{"formula": "GeSb2Te4", "sg": "R3m", "case": "Ag substituting for Sb (site 2 of 2), 1 in 8", "xc": "r2SCAN+rVV10", "lattice parameter a [Å]": 4.182, "c lattice constant [Å]": 42.38, "avg. dopant–NN distance (6 neighbors) [Å]": 3.009, "relative change in volume per atom [%]": -3.089}
{"formula": "AuI", "sg": "Cmme, #67", "case": "Te dopant on an I site, site fraction 1/16", "xc": "r2SCAN+D3(BJ)", "lattice parameter a [Å]": 5.843, "b [Å]": 6.194, "c lattice constant [Å]": 7.181, "avg. dopant–NN distance (2 neighbors) [Å]": 2.559, "relative change in volume per atom [%]": -0.322}
{"formula": "stannite-type HgCu2SiTe4", "case": "Cl dopant on a Te site, site fraction 1/16", "xc": "DFT-r2SCAN", "lattice parameter a [Å]": 6.130, "c lattice constant [Å]": 11.93, "avg. dopant–NN distance (4 neighbors) [Å]": 2.706, "relative change in volume per atom [%]": -0.021}
{"formula": "V8Ni", "sg": "I4/mmm", "xc": "DFT-PBEsol", "lattice parameter a [Å]": 8.695, "c lattice constant [Å]": 3.002, "mass per unit volume [g/cm³]": 6.822, "average nearest-neighbor distance ⟨dNN⟩ [Å]": 2.526, "shortest interatomic contact [Å]": 2.524}
{"formula": "YSeO3F", "sg": "P2_1/c, #14", "case": "S dopant on a Se site, site fraction 1/4", "xc": "DFT-r2SCAN", "lattice parameter a [Å]": 6.546, "b [Å]": 6.901, "c lattice constant [Å]": 7.202, "avg. dopant–NN distance (3 neighbors) [Å]": 1.555, "relative change in volume per atom [%]": -0.659}
{"formula": "HgCd2Se2Te", "sg": "Imm2, #44", "xc": "DFT-r2SCAN", "lattice parameter a [Å]": 4.455, "b [Å]": 4.460, "c lattice constant [Å]": 18.75}
{"formula": "Cd4Se3Te", "sg": "Pc", "case": "P substituting for Se (site 1 of 3), 1 in 12", "xc": "DFT-r2SCAN", "lattice parameter a [Å]": 8.431, "b [Å]": 7.658, "c lattice constant [Å]": 8.413, "avg. dopant–NN distance (4 neighbors) [Å]": 2.511, "relative change in volume per atom [%]": -0.887}
{"formula": "SrRbSb", "sg": "P4/nmm, #129", "xc": "DFT-HSE06", "lattice parameter a [Å]": 5.677, "c lattice constant [Å]": 8.576}
{"formula": "ZnMgO2", "sg": "Pmm2, #25", "case": "Ag dopant on a Zn site (site 2 of 3), site fraction 1/8", "xc": "DFT-r2SCAN", "lattice parameter a [Å]": 3.242, "b [Å]": 6.502, "c lattice constant [Å]": 9.139, "avg. dopant–NN distance (4 neighbors) [Å]": 2.206, "relative change in volume per atom [%]": 1.892}
{"formula": "Ga2Zr5Sb", "sg": "Fmmm, #69", "case": "Ge dopant on a Sb site, site fraction 1/4", "xc": "DFT-r2SCAN", "lattice parameter a [Å]": 10.24, "b [Å]": 10.25, "c lattice constant [Å]": 12.58, "avg. dopant–NN distance (10 neighbors) [Å]": 2.973, "relative change in volume per atom [%]": -0.986}
{"formula": "CaMoO4", "sg": "I41/amd", "case": "Nb substituting for Mo, 1 in 6", "xc": "DFT-HSE06", "lattice parameter a [Å]": 7.393, "c lattice constant [Å]": 6.656, "avg. dopant–NN distance (4 neighbors) [Å]": 1.835, "relative change in volume per atom [%]": 0.996}
{"formula": "In3Pd2", "sg": "P4/mbm, #127", "xc": "DFT-r2SCAN", "lattice parameter a [Å]": 7.314, "c lattice constant [Å]": 3.617, "mass per unit volume [g/cm³]": 9.565, "average nearest-neighbor distance ⟨dNN⟩ [Å]": 2.764, "shortest interatomic contact [Å]": 2.754}
{"formula": "Ga2Ir2La", "sg": "I4/mmm, #139", "case": "Sn dopant on a Ga site, site fraction 1/10", "xc": "DFT-r2SCAN", "lattice parameter a [Å]": 4.317, "c lattice constant [Å]": 10.29, "avg. dopant–NN distance (5 neighbors) [Å]": 2.628, "relative change in volume per atom [%]": 1.802}
{"formula": "CuAl2-type FeGe2", "xc": "DFT-PBEsol", "lattice parameter a [Å]": 5.805, "c lattice constant [Å]": 4.881, "measured": "a = 5.911, c = 5.001 Å (C16 type)"}
{"formula": "Lu2O2S", "sg": "P-3m1, #164", "xc": "DFT-HSE06", "lattice parameter a [Å]": 3.711, "c lattice constant [Å]": 6.496, "measured": "a = 3.69, c = 6.47 Å (hexagonal)"}
{"formula": "IrBa2O4", "sg": "I4/mmm, #139", "case": "S dopant on an O site (next to 1 Ir), site fraction 1/20", "xc": "DFT-r2SCAN", "lattice parameter a [Å]": 4.031, "c lattice constant [Å]": 13.62, "⟨dNN⟩ at the dopant site [Å]": 2.326, "relative change in volume per atom [%]": 3.076}